Calculated properties

Calculations on Cs2Rb3KBr6 in #12 with r2SCAN + SOC yield a spin-orbit-induced spin splitting in the valence band of 0.00 meV, a VB spin-splitting coefficient α of 0.00 eV Å, a spin splitting ΔCB of 0.00 meV and a spin-splitting strength α in the conduction band of 0.00 eV Å.
Calculations on C6H3OP in Pnma with r2SCAN + SOC yield a spin-orbit-induced spin splitting in the valence band of 0.00 meV, a VB spin-splitting coefficient α of 0.00 eV Å, a spin splitting ΔCB of 0.00 meV and a spin-splitting strength α in the conduction band of 0.00 eV Å.
With r2SCAN + SOC, we obtain for CsTlSiS3 in #2 a spin-orbit-induced spin splitting in the valence band of 0.00 meV, a VB spin-splitting coefficient α of 0.00 eV Å, a spin splitting ΔCB of 0.00 meV and a spin-splitting strength α in the conduction band of 0.00 eV Å.
Calculations on PaAsS4 in C2 with r2SCAN + SOC yield a spin-orbit-induced spin splitting in the valence band of 1 meV and a spin splitting ΔCB of 11 meV.
Calculations on Rb2NaMgCl5 in Cmc21 with r2SCAN + SOC yield a spin-orbit-induced spin splitting in the valence band of 0.00 meV and a spin splitting ΔCB of 0.00 meV.
With r2SCAN + SOC, we obtain for Pb2SiO4 (dilead silicate) in #2 a spin-orbit-induced spin splitting in the valence band of 0.00 meV, a VB spin-splitting coefficient α of 0.00 eV Å, a spin splitting ΔCB of 0.00 meV and a spin-splitting strength α in the conduction band of 0.00 eV Å.
With r2SCAN + SOC, we obtain for BaBiS3 in #19 a spin-orbit-induced spin splitting in the valence band of 9 meV and a spin splitting ΔCB of 44 meV.
Calculations on LiAc2TaS6 in #148 with r2SCAN + SOC yield a spin-orbit-induced spin splitting in the valence band of 0.00 meV, a VB spin-splitting coefficient α of 0.00 eV Å, a spin splitting ΔCB of 0.00 meV and a spin-splitting strength α in the conduction band of 0.00 eV Å.